Relaxed structures from a DFT study of an O vacancy near the interface of ZrO2/SiO2 on Si(001)

They can include metastable forms and reference structures, such as a clean host or a free molecule. Learned potentials proposed many of the starting structures, and made any amorphous part.

A periodic cell (H4O129Si122Zr33), relaxed in HSE06:
288
Lattice="10.8885 0 0 0 10.8885 0 1.0815 -0.3679 38.1182" pbc="T T T"
O 2.847 2.709 0.18
O 8.322 8.101 0.237
Si 4.02 3.837 0.29
Si 9.468 9.251 0.288
Si 1.594 1.703 0.435
Si 2.006 7.043 0.392
Si 7.203 6.963 0.527
Si 4.103 9.38 0.455
Si 7.486 1.788 0.577
Si 9.163 3.56 0.641
Si 0.243 8.132 1.57
Si 2.825 0.04 1.651
Si 8.471 0.008 1.718
Si 5.661 2.774 1.674
Si 3.022 5.446 1.731
Si 8.3 5.372 1.831
Si 5.63 8.181 1.772
Si 0.096 2.742 1.865
Si 4.267 1.37 3.004
Si 9.782 6.781 3.023
Si 1.525 9.517 3.027
Si 1.553 4.143 3.082
Si 4.334 6.785 3.148
Si 7.032 9.563 3.066
Si 9.771 1.279 3.204
Si 6.913 4.091 3.184
Si 5.627 0.016 4.404
Si 2.92 2.73 4.397
Si 2.908 8.174 4.408
Si 8.4 8.156 4.39
Si 8.342 2.693 4.456
Si 0.211 5.473 4.46
Si 0.244 10.825 4.512
Si 5.635 5.454 4.56
Si 1.597 1.361 5.806
Si 6.977 1.351 5.804
Si 4.242 4.069 5.827
Si 9.727 4.077 5.793
Si 1.563 6.831 5.804
Si 7.052 6.826 5.825
Si 4.282 9.53 5.783
Si 9.728 9.486 5.819
Si 8.356 -0.014 7.137
Si 2.945 0.007 7.177
Si 0.207 2.717 7.152
Si 5.631 2.717 7.16
Si 8.388 5.438 7.182
Si 2.904 5.461 7.159
Si 11.089 8.146 7.185
Si 5.657 8.18 7.159
Si 4.307 1.367 8.546
Si 9.711 1.351 8.499
Si 1.554 4.103 8.515
Si 6.994 4.071 8.519
Si 4.289 6.799 8.515
Si 1.566 9.518 8.52
Si 7.022 9.536 8.528
Si 9.739 6.795 8.559
Si 11.052 -0.032 9.85
Si 5.688 0.014 9.893
Si 8.343 2.697 9.876
Si 2.948 2.774 9.86
Si 5.644 5.435 9.883
Si 11.094 5.432 9.909
Si 2.947 8.171 9.88
Si 8.363 8.166 9.901
Si 1.555 1.37 11.097
Si 9.68 4.074 11.223
Si 1.582 6.811 11.242
Si 6.983 6.804 11.246
Si 4.35 9.525 11.226
Si 7.022 1.349 11.312
Si 4.312 4.096 11.296
Si 9.702 9.527 11.289
Si 2.963 0.079 12.426
Si 11.056 2.645 12.461
Si 2.964 5.508 12.631
Si 8.334 5.452 12.601
Si 11.106 8.165 12.601
Si 8.326 -0.049 12.719
Si 5.672 2.722 12.682
Si 5.678 8.169 12.659
Si 1.528 4.033 13.735
Si 1.666 9.598 13.769
Si 4.274 1.306 13.955
Si 9.778 1.315 13.957
Si 9.727 6.809 13.956
Si 7.008 4.112 14.056
Si 4.255 6.908 14.082
Si 7.003 9.468 14.178
Si 2.62 2.513 15.097
Si 10.928 5.171 15.09
Si 0.558 0.177 15.185
Si 8.718 2.958 15.222
Si 3.28 8.769 15.242
Si 5.094 10.391 15.252
Si 5.855 5.757 15.351
Si 8.244 7.84 15.498
O 1.562 1.386 15.621
O 9.833 4.077 15.69
O 7.062 6.761 15.791
H 0.819 5.793 16.182
O 3.037 3.319 16.445
O 8.173 2.197 16.563
O 11.21 10.25 16.591
H 5.37 -0.07 16.654
O 2.5 8.662 16.713
O 5.137 5.397 16.769
O 8.912 8.092 16.987
Si 1.296 9.371 17.563
Si 2.584 3.389 17.995
O 6.479 3.544 17.962
O 10.045 5.934 18.047
Si 7.871 2.726 18.061
O 1.071 4.004 18.126
Si 5.32 4.646 18.177
Si 9.796 7.524 18.236
O 11.234 8.26 18.25
O 9.23 3.497 18.532
O 2.646 1.912 18.622
O 3.829 4.206 18.666
Si 10.505 4.514 18.693
O 1.974 10.27 18.725
O 7.493 1.519 19.042
O 5.937 5.567 19.359
Si 2.058 0.761 19.57
O 9.036 7.776 19.676
O 11.442 1.242 19.962
O 6.644 10.116 20.06
Si 7.531 0.574 20.337
O 10.716 4.743 20.27
O 9.115 0.256 20.553
O 2.934 0.595 20.915
Si 6.378 5.208 20.877
Si 10.391 1.028 21.144
O 7.826 4.564 21.158
Si 9.209 8.011 21.276
Zr 5.979 8.824 21.378
O 5.289 4.173 21.521
O 6.361 6.676 21.579
O 7.059 1.239 21.724
O 10.384 8.959 21.67
O 3.262 5.776 21.769
Zr 9.724 4.478 21.89
O 10.039 2.418 21.965
O 4.14 8.247 21.983
O 9.328 6.604 22.129
O 7.86 8.588 22.081
O 2.863 3.166 22.245
Si 3.902 4.383 22.286
O 1.552 7.688 22.274
O 11.053 0.289 22.429
Si 3.023 7.195 22.488
O 5.384 10.293 22.674
Zr 3.146 1.043 22.832
O 11.292 4.812 23.237
Zr 0.697 9.236 23.222
Zr 7.588 6.656 23.406
O 2.591 9.974 23.377
Zr 6.581 0.873 23.624
O 4.88 1.946 23.688
O 1.61 1.826 23.822
O 3.863 4.607 23.938
O 6.477 5.044 23.938
O 8.863 4.894 24.022
Zr 10.437 1.549 24.054
O 8.418 2.008 24.1
O 5.891 7.634 24.144
O 3.354 7.215 24.155
Zr 4.442 9.219 24.246
Zr 1.861 3.838 24.253
Zr 10.434 6.042 24.829
O 11.475 7.847 24.794
O 8.731 7.462 24.877
O 10.647 10.629 24.853
O 6.237 10.174 25.002
Zr 7.519 3.635 25.137
Zr 5.042 5.946 25.101
O 3.718 0.32 25.207
O 11.005 3.083 25.351
O 6.583 1.699 25.634
O 1.385 5.49 25.566
Zr 4.544 2.2 25.845
O 2.718 3.028 25.999
O 5.604 4.029 26.04
Zr 2.152 7.314 26.153
O 3.717 8.763 26.152
O 6.707 6.296 26.456
O 3.768 6.015 26.651
O 9.792 6.02 26.707
O 8.61 9.775 26.65
Zr 6.812 -0.212 26.883
Zr 8.316 7.597 26.89
Zr 10.532 10.428 26.921
O 1.482 0.79 27.013
O 7.999 3.761 27.034
O 1.297 9.128 27.027
Zr 3.039 10.468 27.048
O 9.938 1.468 27.161
Zr 0.936 2.735 27.248
O 4.724 0.887 27.473
O 6.493 8.858 27.716
Zr 6.521 4.921 28.006
O 9.997 7.944 28.146
O 1.934 6.872 28.218
O 7.261 1.172 28.314
O 10.393 3.938 28.309
O 2.235 3.779 28.459
Zr 8.905 2.492 28.553
O 4.93 3.674 28.556
Zr 3.385 5.457 28.642
O 8.045 6.19 28.676
Zr 9.976 5.878 28.876
O 5.217 6.398 28.997
O 2.807 9.701 29.04
O 10.63 10.336 29.017
Zr 0.847 8.524 29.143
Zr 5.618 1.919 29.388
O 0.842 1.904 29.517
Zr 5.787 8.33 29.55
O 7.322 3.49 29.559
O 5.434 10.534 29.843
O 3.719 1.532 30.016
Zr 2.317 2.932 30.34
O 11.072 6.941 30.259
O 9.217 1.834 30.43
O 2.992 4.983 30.564
O 7.386 8.21 30.561
Zr 3.643 10.392 30.685
Zr 10.855 0.479 30.757
O 9.646 4.565 30.954
O 4.446 8.506 31.07
O 0.894 9.352 31.06
O 5.759 2.669 31.404
Zr 7.895 3.284 31.575
O 1.901 0.873 31.742
O 1.199 3.648 31.947
Si 7.718 8.431 32.126
Si 10.673 4.447 32.186
O 7.14 5.006 32.272
Zr 11.168 7.855 32.327
O 2.463 7.222 32.423
O 9.181 7.874 32.382
O 9.863 0.119 32.466
O 7.46 9.979 32.479
Si 4.599 2.919 32.605
Zr 2.642 5.187 32.642
O 7.787 1.736 32.77
O 11.303 5.803 32.774
O 3.287 9.947 32.875
O 4.109 1.375 33.001
O 6.533 7.629 32.975
Si 8.386 0.281 33.095
Si 2.715 0.562 33.141
O 4.769 5.987 33.121
Zr 4.082 8.014 33.158
O 9.858 3.569 33.307
Si 6.413 5.978 33.302
O 5.352 3.427 34.018
O 11.201 8.698 34.124
O 1.883 0.799 34.473
O 2.486 5.21 34.597
O 8.233 0.106 34.714
O 7.196 5.859 34.722
Si 10.013 3.438 34.961
O 3.425 7.628 34.998
O 11.521 2.885 35.345
O 3.47 2.523 35.537
O 8.803 2.516 35.457
Si 5.086 2.835 35.518
O 9.64 4.91 35.502
O 9.273 7.457 35.451
O 6.192 1.625 35.64
Si 1.955 1.927 35.65
Si 2.464 6.455 35.627
Si 10.769 8.122 35.562
Si 7.79 1.277 35.734
Si 8.494 6.058 35.689
O 11.841 6.965 35.905
O 5.408 3.791 36.81
O 10.823 9.191 36.811
O 1.887 1.2 37.098
O 2.884 5.9 37.094
O 8.1 0.811 37.242
O 7.868 5.994 37.184
H 10.719 3.631 37.434
H 5.833 9.588 37.366
O 4.098 7.886 38.096

A periodic cell (H8O259Si244Zr66, charge +2), relaxed in HSE06:
577
Lattice="10.8885 10.8885 0 -10.8885 10.8885 0 1.0815 -0.3679 38.1182" pbc="T T T"
O -7.997 13.611 0.145
O 2.853 13.599 0.143
O -2.562 8.088 0.212
O -2.562 18.983 0.209
Si -1.419 9.239 0.298
Si -6.838 14.748 0.337
Si 4.029 14.723 0.299
Si -1.426 20.143 0.29
Si 1.643 1.712 0.442
Si 2.012 7.048 0.394
Si 1.595 12.606 0.436
Si 2.012 17.935 0.397
Si -3.681 6.953 0.527
Si -6.772 9.371 0.455
Si 4.106 9.38 0.45
Si -3.683 17.853 0.524
Si -1.713 3.551 0.648
Si -3.378 12.685 0.645
Si 7.499 12.664 0.611
Si -1.708 14.456 0.653
Si 0.25 8.13 1.579
Si 2.827 10.932 1.643
Si 0.249 19.03 1.569
Si -8.036 10.929 1.656
Si -2.401 10.884 1.744
Si 8.483 10.888 1.743
Si -5.212 13.67 1.715
Si 5.667 13.659 1.683
Si 3.029 16.335 1.734
Si -2.574 5.368 1.83
Si 3.024 5.459 1.75
Si -5.246 8.175 1.775
Si 5.636 8.185 1.77
Si -2.575 16.271 1.832
Si 0.12 2.743 1.858
Si 0.109 13.641 1.878
Si -1.099 6.778 3.026
Si -9.354 9.527 3.023
Si 1.531 9.525 3.025
Si -6.611 12.259 3.02
Si 4.269 12.258 3.003
Si -1.096 17.679 3.023
Si 1.559 4.144 3.091
Si -6.545 6.784 3.149
Si -3.852 9.556 3.077
Si 7.035 9.559 3.076
Si 1.564 15.038 3.092
Si -1.093 1.281 3.206
Si -3.967 4.095 3.183
Si 4.346 6.797 3.155
Si -1.098 12.17 3.215
Si -3.954 14.998 3.2
Si -7.972 8.18 4.407
Si -2.479 8.152 4.399
Si 2.915 8.184 4.413
Si -5.25 10.905 4.416
Si 5.631 10.908 4.408
Si -7.96 13.621 4.408
Si 2.93 13.62 4.403
Si -2.48 19.045 4.398
Si -2.533 2.697 4.452
Si 0.216 5.475 4.467
Si -10.627 10.828 4.519
Si 0.259 10.826 4.522
Si -2.532 13.587 4.464
Si 0.218 16.37 4.464
Si -5.244 5.456 4.562
Si -5.245 16.353 4.569
Si -1.156 4.08 5.796
Si 4.253 4.075 5.831
Si -3.83 6.824 5.829
Si 1.571 6.835 5.804
Si -6.601 9.533 5.785
Si -1.15 9.488 5.821
Si 4.288 9.538 5.787
Si -3.9 12.244 5.808
Si 6.987 12.244 5.799
Si -9.282 12.252 5.814
Si 1.608 12.252 5.812
Si -1.15 14.973 5.798
Si 4.253 14.96 5.829
Si -3.828 17.719 5.833
Si 1.572 17.726 5.804
Si -1.148 20.379 5.819
Si -2.521 10.878 7.14
Si 8.366 10.88 7.137
Si 0.214 2.72 7.157
Si -2.494 5.439 7.188
Si 2.912 5.466 7.162
Si 0.21 8.149 7.19
Si -5.225 8.182 7.162
Si 5.664 8.187 7.165
Si -7.934 10.898 7.184
Si 2.954 10.9 7.186
Si -5.248 13.61 7.166
Si 0.217 13.609 7.158
Si 5.642 13.609 7.162
Si -2.493 16.33 7.189
Si 2.913 16.354 7.16
Si 0.21 19.04 7.189
Si -1.172 1.356 8.5
Si -3.887 4.075 8.522
Si 1.561 4.108 8.514
Si -6.592 6.803 8.516
Si 4.296 6.805 8.516
Si -9.315 9.522 8.523
Si -3.86 9.54 8.526
Si 1.573 9.522 8.522
Si 7.03 9.543 8.526
Si -1.169 12.244 8.5
Si -6.573 12.259 8.549
Si 4.318 12.261 8.548
Si -3.887 14.964 8.522
Si 1.564 14.997 8.514
Si -1.143 6.799 8.561
Si -1.141 17.689 8.56
Si 2.953 2.778 9.861
Si -5.238 5.44 9.887
Si 0.212 5.436 9.911
Si 5.649 5.44 9.885
Si -7.934 8.175 9.885
Si -2.52 8.171 9.903
Si 2.954 8.175 9.884
Si 8.369 8.173 9.901
Si -5.192 10.905 9.896
Si 0.171 10.862 9.853
Si 5.697 10.907 9.896
Si 11.059 10.863 9.852
Si -2.538 13.59 9.88
Si 8.35 13.591 9.881
Si 2.957 13.668 9.862
Si 0.214 16.325 9.91
Si 1.561 1.374 11.098
Si 1.564 12.263 11.095
Si -1.202 4.081 11.222
Si -3.9 6.812 11.245
Si 1.587 6.816 11.244
Si 6.989 6.812 11.241
Si -6.531 9.527 11.226
Si 4.358 9.528 11.223
Si -1.2 14.969 11.219
Si 1.588 17.704 11.244
Si 4.316 4.1 11.294
Si -1.181 9.534 11.289
Si 9.708 9.534 11.289
Si -3.86 12.241 11.312
Si 7.028 12.243 11.314
Si 4.318 14.989 11.297
Si -7.919 10.97 12.426
Si 2.971 10.971 12.424
Si 0.173 2.65 12.459
Si 0.176 13.538 12.456
Si -2.548 5.462 12.601
Si 2.966 5.51 12.631
Si 0.22 8.169 12.604
Si -2.547 16.351 12.594
Si 2.968 16.4 12.634
Si 0.221 19.058 12.603
Si -5.204 8.174 12.663
Si 5.684 8.173 12.658
Si -2.555 10.845 12.724
Si 8.332 10.845 12.724
Si -5.211 13.614 12.681
Si 5.678 13.615 12.685
Si 1.529 4.04 13.733
Si 1.531 14.928 13.731
Si -9.219 9.601 13.767
Si 1.671 9.602 13.763
Si -1.158 6.817 13.961
Si -6.61 12.201 13.953
Si -1.101 12.209 13.951
Si 4.279 12.2 13.954
Si 9.784 12.209 13.956
Si -3.873 15.01 14.042
Si 7.015 15.01 14.05
Si -1.16 17.704 13.955
Si -6.633 6.915 14.082
Si 4.256 6.913 14.076
Si -3.881 9.476 14.18
Si 7.004 9.475 14.175
Si 2.62 2.516 15.092
Si 0.043 5.176 15.092
Si 2.621 13.405 15.093
Si 0.043 16.066 15.087
Si 0.564 0.183 15.184
Si -2.164 2.969 15.217
Si -7.606 8.775 15.241
Si 3.282 8.771 15.234
Si 0.566 11.073 15.181
Si -2.163 13.859 15.208
Si -5.026 5.762 15.348
Si 5.862 5.76 15.342
Si -5.789 10.401 15.253
Si 5.097 10.397 15.252
Si -2.645 7.845 15.503
Si 8.239 7.844 15.494
O 1.565 1.392 15.631
O 1.566 12.281 15.635
O -1.05 4.083 15.703
O -1.048 14.972 15.698
O -3.823 6.765 15.805
O 7.063 6.762 15.803
H 0.822 5.798 16.186
H 0.824 16.69 16.178
O 3.038 3.327 16.439
O 3.045 14.22 16.437
O -2.727 13.103 16.546
O 0.32 10.245 16.581
O 8.164 13.102 16.557
O 0.321 21.141 16.589
O 2.498 8.647 16.705
H -5.513 10.827 16.655
H 5.375 10.821 16.655
O 2.503 19.55 16.716
O 5.146 5.375 16.756
O 5.153 16.272 16.768
O -1.984 8.099 17.002
O -1.985 18.995 16.988
Si 1.295 9.361 17.543
Si 1.293 20.256 17.553
Si 2.578 3.394 17.983
Si -3.018 13.612 18.047
Si 2.583 14.29 17.98
O -4.421 14.414 18.002
O 6.468 14.413 18.008
O -0.857 16.829 18.037
O 1.065 4.006 18.128
O -0.852 5.938 18.06
Si 7.87 13.61 18.058
O 1.068 14.899 18.118
Si 5.311 4.637 18.168
Si -1.093 7.529 18.238
Si 5.318 15.53 18.178
Si -1.098 18.419 18.224
O 0.343 19.148 18.249
O 0.346 8.262 18.256
O -1.665 3.498 18.543
O -1.665 14.388 18.531
O -8.253 12.804 18.61
O 2.64 12.811 18.606
O 3.819 4.207 18.667
Si -0.389 4.514 18.686
O -8.926 10.264 18.727
O 1.978 10.265 18.704
O 3.822 15.104 18.67
Si -0.39 15.407 18.667
O -3.359 12.382 19.017
O 7.523 12.383 19.029
O -4.954 5.571 19.363
O 5.916 5.572 19.352
Si 2.05 11.649 19.53
Si -8.848 11.653 19.547
O -1.84 7.779 19.694
O -1.852 18.667 19.675
O 0.536 1.248 19.948
O 0.548 12.123 19.943
O -4.231 10.103 20.042
O 6.636 10.116 20.069
O -0.176 4.738 20.271
Si -3.347 11.452 20.315
Si 7.526 11.462 20.335
O -0.184 15.637 20.252
O -1.771 11.121 20.575
O 9.104 11.14 20.601
Si -4.512 5.195 20.872
O -7.974 11.495 20.901
O 2.93 11.48 20.879
Si -4.543 16.092 20.865
Si -0.495 1.032 21.142
Si -0.491 11.906 21.131
O -3.063 4.561 21.174
O -3.092 15.461 21.167
Si -1.681 8.006 21.292
Zr -4.901 8.8 21.336
Si -1.696 18.897 21.271
Zr 5.953 8.815 21.361
O 5.289 15.046 21.516
O -5.626 15.052 21.516
O -4.537 6.656 21.594
O 6.315 6.669 21.58
O -0.524 8.959 21.726
O -3.839 12.131 21.693
O 7.031 12.143 21.712
O -0.541 19.857 21.698
O 3.246 5.776 21.801
O 3.258 16.661 21.754
Zr -1.163 4.483 21.882
Zr -1.184 15.362 21.851
O -0.847 2.417 21.98
O -6.737 8.243 22.007
O 4.12 8.248 22.049
O -0.852 13.297 21.952
O -1.562 6.598 22.149
O -3.044 8.569 22.085
O 7.828 8.567 22.068
O -1.569 17.49 22.129
O 2.823 3.173 22.246
O 2.847 14.058 22.217
O 1.553 18.587 22.248
Si 3.882 4.373 22.288
O 1.532 7.678 22.328
Si 3.897 15.266 22.264
O 0.204 0.304 22.421
O 0.194 11.182 22.419
Si 3.004 7.186 22.53
Si 3.018 18.078 22.474
O -5.466 10.258 22.651
O 5.38 10.278 22.669
Zr -7.784 11.937 22.806
Zr 3.113 11.932 22.778
O 0.382 15.699 23.208
Zr 0.699 20.129 23.205
O 0.398 4.83 23.257
Zr 0.691 9.244 23.253
Zr -3.313 6.632 23.409
O -8.288 9.977 23.368
O 2.588 9.989 23.389
Zr -3.329 17.535 23.381
Zr -4.317 11.755 23.579
Zr 6.563 11.759 23.6
O -6.028 12.818 23.649
O 4.837 12.799 23.681
O 1.606 12.725 23.814
O 1.603 1.839 23.854
O 3.859 15.481 23.921
O -4.442 15.929 23.933
Zr -0.46 1.553 24.044
O 3.854 4.575 23.952
O -2.032 4.896 24.05
O -4.422 5.018 23.954
Zr -0.455 12.446 24.026
O -2.049 15.781 24.008
O -2.479 12.891 24.079
O 8.408 12.891 24.106
O 3.338 18.087 24.142
O 3.334 7.191 24.202
O -5.005 7.604 24.171
O 5.869 7.623 24.156
Zr -6.441 9.193 24.206
Zr 1.848 14.737 24.215
Zr 1.844 3.846 24.261
Zr 4.43 9.214 24.252
Zr -0.457 6.055 24.836
O 0.589 7.861 24.849
Zr -0.468 16.944 24.775
O -2.176 18.359 24.841
O 0.574 18.746 24.771
O -2.166 7.46 24.886
O -0.236 10.645 24.864
O 10.647 10.635 24.851
O -4.659 10.169 24.988
O 6.216 10.17 24.991
Zr 5.019 5.94 25.104
Zr -3.377 14.522 25.098
Zr 7.512 14.517 25.146
Zr 5.024 16.815 25.107
O -7.182 11.227 25.205
O 3.698 11.184 25.271
O 0.107 13.975 25.329
O 0.098 3.091 25.359
O 1.365 16.382 25.524
O 1.374 5.491 25.601
O -4.324 12.589 25.6
O 6.556 12.585 25.617
Zr -6.359 13.102 25.791
Zr 4.515 13.079 25.818
O 2.704 3.041 26.032
O 2.699 13.931 25.976
O -5.28 14.922 26.036
O -7.186 8.767 26.117
O 5.582 14.907 26.073
Zr 2.132 18.205 26.125
Zr 2.146 7.304 26.207
O 3.703 8.749 26.188
O 6.687 6.324 26.433
O -4.185 6.285 26.473
O -2.274 9.78 26.647
O 8.595 9.8 26.613
O 3.737 16.918 26.642
O -1.099 6.031 26.726
O 3.773 5.973 26.718
O -1.099 16.927 26.663
Zr 8.31 7.627 26.842
Zr -4.072 10.675 26.842
Zr -2.586 7.592 26.884
Zr -0.354 10.434 26.925
Zr 10.523 10.421 26.907
Zr 6.8 10.686 26.858
O 1.471 0.802 27.035
Zr -7.857 10.474 27.005
O -2.887 14.661 27.004
O 1.299 20.035 27.002
O -2.902 3.75 27.05
O 1.288 9.133 27.082
Zr 3.039 10.466 27.085
O 1.482 11.687 27.06
O -0.944 12.374 27.146
O -0.952 1.468 27.164
Zr 0.918 2.747 27.23
Zr 0.941 13.636 27.205
O -6.165 11.802 27.457
O 4.714 11.809 27.493
O -4.399 8.863 27.694
O 6.496 8.865 27.703
Zr -4.378 4.917 28.026
Zr -4.376 15.854 27.958
O -0.88 18.884 28.071
O -0.898 7.953 28.17
O 1.846 17.727 28.176
O -0.51 3.932 28.32
O 1.962 6.88 28.299
O -3.635 12.092 28.28
O 7.256 12.055 28.302
O -0.489 14.846 28.297
O 2.188 3.817 28.524
Zr -1.987 13.421 28.478
Zr 8.893 13.37 28.548
O -5.958 14.569 28.531
O 2.252 14.602 28.456
O 4.918 14.586 28.622
Zr 3.346 16.332 28.631
O -2.832 17.123 28.619
Zr 3.402 5.454 28.697
O -2.848 6.182 28.698
Zr -0.894 16.822 28.8
Zr -0.919 5.877 28.874
O -5.702 6.397 28.982
O 5.224 6.404 29.026
O -8.066 9.655 28.994
O 10.62 10.333 29.03
O -0.308 10.383 29.041
O 2.744 9.719 29.119
Zr 0.858 19.427 29.119
Zr 0.797 8.551 29.184
Zr -5.314 12.794 29.276
Zr 5.604 12.794 29.354
O 0.816 1.883 29.54
Zr -5.124 8.317 29.516
Zr 5.805 8.349 29.542
O -3.542 14.502 29.508
O 0.767 12.8 29.627
O 7.323 14.364 29.577
O -5.473 10.513 29.823
O 5.422 10.516 29.808
O -7.169 12.394 29.986
O 3.709 12.423 30.041
O 0.124 17.899 30.244
Zr 2.302 2.866 30.326
O 0.174 6.938 30.285
O 9.211 12.686 30.435
O -1.796 12.801 30.44
Zr 2.296 13.848 30.378
O -3.528 8.211 30.548
O 2.805 15.989 30.506
O 7.393 8.225 30.568
O 3.222 4.759 30.704
Zr -7.27 10.337 30.653
Zr 3.654 10.411 30.706
Zr 10.853 11.339 30.763
Zr -0.094 11.401 30.793
O -1.314 15.553 30.927
O -1.198 4.518 30.991
O -6.461 8.474 31.047
O 4.477 8.516 31.093
O 0.714 9.395 31.117
O 0.97 20.279 31.052
O -5.071 13.566 31.329
O 5.863 13.365 31.422
Zr -2.943 14.282 31.406
Zr 7.956 14.126 31.578
O 2.024 0.914 31.77
O 1.887 11.744 31.786
O 1.06 14.574 31.908
O 1.275 3.659 31.991
Si -3.238 8.39 32.117
Si 7.707 8.44 32.136
Si -0.176 4.409 32.226
O 3.527 14.297 32.199
Si -0.304 15.393 32.177
O -3.784 4.928 32.271
O -3.777 15.878 32.264
Zr 0.268 18.792 32.329
O 2.444 7.25 32.386
O -1.763 7.889 32.401
Zr 0.213 7.861 32.353
O 2.422 18.122 32.438
O -1.725 18.773 32.404
O -3.558 9.929 32.514
O 7.437 9.982 32.509
O 9.871 10.944 32.468
O -1.272 11.256 32.497
Zr 2.603 5.318 32.638
Si 4.824 13.483 32.673
Zr 2.534 16.081 32.65
O 0.421 5.799 32.787
O 7.855 12.617 32.83
O 0.332 16.732 32.79
O 3.172 9.846 32.877
O -7.537 9.927 32.88
O -3.646 12.528 32.92
Si -5.235 13.087 32.87
O -4.401 7.562 32.952
O 6.5 7.624 32.967
O 4.212 12.003 33.004
O -6.561 12.178 32.974
O 4.744 5.961 33.11
Si 8.407 11.14 33.132
Si -8.037 11.441 33.143
O 4.737 16.818 33.15
Zr -6.808 7.96 33.162
Zr 4.131 8.037 33.157
Si -2.707 11.13 33.171
Si 2.698 11.373 33.163
O -1.154 14.464 33.249
O -0.983 3.529 33.335
Si -4.504 5.909 33.302
Si 6.39 5.971 33.294
O -5.408 14.214 34.037
O 5.416 14.171 34.024
O 0.255 8.733 34.123
O 0.296 19.602 34.128
O 2.039 0.846 34.463
O 1.899 11.664 34.495
O 2.522 5.198 34.582
O 2.425 16.112 34.598
O -3.691 5.82 34.706
O 8.257 10.952 34.745
O -3.715 16.739 34.708
O -2.789 10.942 34.773
Si -0.919 14.301 34.917
Si -0.861 3.408 34.997
O 3.445 7.613 34.964
O 3.416 18.509 34.993
O 0.662 2.866 35.349
O 0.601 13.753 35.265
O -1.62 7.429 35.436
O -2.122 13.343 35.379
O -1.626 18.329 35.428
O 3.501 2.618 35.525
O -1.251 4.885 35.505
O 3.475 13.401 35.5
O 8.823 13.364 35.479
O -1.292 15.763 35.472
Si 2.477 6.451 35.619
Si -0.136 8.117 35.564
Si 1.945 12.825 35.642
Si 5.103 13.662 35.564
Si -5.78 13.751 35.603
Si 2.44 17.352 35.64
Si -0.143 19.022 35.568
Si 2.008 1.956 35.662
Si -2.402 6.032 35.692
O -4.729 12.486 35.715
O 6.206 12.451 35.694
Si -2.411 16.939 35.684
O 0.961 6.962 35.831
Si -3.123 12.14 35.815
Si 7.815 12.12 35.777
O 0.935 17.872 35.911
O -0.061 9.175 36.811
O -5.424 14.729 36.843
O 5.426 14.665 36.804
O -0.092 20.097 36.804
O 1.959 1.202 37.084
O 2.878 5.908 37.085
O 1.864 12.135 37.097
O 2.874 16.792 37.093
O -3.031 5.984 37.179
O -3.026 16.877 37.176
O -2.761 11.707 37.295
O 8.134 11.659 37.275
H -0.177 3.614 37.429
H -5.044 9.576 37.36
H 5.834 9.585 37.356
H -0.186 14.488 37.418
O -6.781 7.883 38.084
O 4.105 7.883 38.074
